Task: estimate the AM05 result for the monoclinic HfNb2MoC4(010) surface [C2/m] (7.9 Å film).
Answer: work function 3.46 eV